Simulation summary

Task: estimate the BEEF-vdW result for Mo2V2FeCoGa2 [P-4m2] (on the lattice of Mo2Mn2FeCoGa2).
Answer: calculated band gap 0.0 eV

Q: What does DFT-PBEsol give for Ni₂AgPb [Fm-3m, #225]?
A: The calculated band gap is 0.0 eV.